Computed values

Within r2SCAN, Ta2CrB2 (P4/mbm) is found to have a phonon-limited resistivity at 300 K along the best direction in r2SCAN of 30.06 μΩ cm, a ratio of the highest to the lowest resistivity by direction in r2SCAN of 1.27, a phonon-limited resistivity at 77 K by Ziman's formula in r2SCAN of 3.21 μΩ cm, a rise of the phonon-limited resistivity with temperature at 300 K in r2SCAN of 0.433 % per K, a Drude lifetime of the electrons at 300 K in r2SCAN of 23.5 fs and a plasma energy in r2SCAN of 2.44 eV.

Ca2Pd4Al3 (Cmce) was studied in r2SCAN, where its phonon-limited resistivity at 300 K along the best direction in r2SCAN equals 24.24 μΩ cm, its ratio of the highest to the lowest resistivity by direction in r2SCAN equals 1.42, its phonon-limited resistivity at 77 K by Ziman's formula in r2SCAN equals 4.78 μΩ cm, its rise of the phonon-limited resistivity with temperature at 300 K in r2SCAN equals 0.361 % per K, its Drude lifetime of the electrons at 300 K in r2SCAN equals 12.2 fs and its plasma energy in r2SCAN equals 3.79 eV.

Within r2SCAN, RuSc$_2$Si$_2$ (C2/m, no. 12) is found to have a phonon-limited resistivity at 300 K along the best direction in r2SCAN of 78.89 μΩ cm, a ratio of the highest to the lowest resistivity by direction in r2SCAN of 2.15, a phonon-limited resistivity at 77 K by Ziman's formula in r2SCAN of 12.23 μΩ cm, a rise of the phonon-limited resistivity with temperature at 300 K in r2SCAN of 0.387 % per K, a Drude lifetime of the electrons at 300 K in r2SCAN of 11.0 fs and a plasma energy in r2SCAN of 2.05 eV.

orthorhombic nickel monogermanide (Pnma, no. 62) was studied in r2SCAN, where its phonon-limited resistivity at 300 K along the best direction in r2SCAN equals 9.76 μΩ cm, its ratio of the highest to the lowest resistivity by direction in r2SCAN equals 1.25, its phonon-limited resistivity at 77 K by Ziman's formula in r2SCAN equals 1.61 μΩ cm, its rise of the phonon-limited resistivity with temperature at 300 K in r2SCAN equals 0.366 % per K, its Drude lifetime of the electrons at 300 K in r2SCAN equals 17.0 fs and its plasma energy in r2SCAN equals 5.12 eV.

Zr$_2$HfN (Cmc2$_1$, no. 36) was studied in r2SCAN, where its phonon-limited resistivity at 300 K along the best direction in r2SCAN equals 38.78 μΩ cm, its ratio of the highest to the lowest resistivity by direction in r2SCAN equals 3.53, its phonon-limited resistivity at 77 K by Ziman's formula in r2SCAN equals 8.19 μΩ cm, its rise of the phonon-limited resistivity with temperature at 300 K in r2SCAN equals 0.386 % per K, its Drude lifetime of the electrons at 300 K in r2SCAN equals 12.2 fs and its plasma energy in r2SCAN equals 2.54 eV.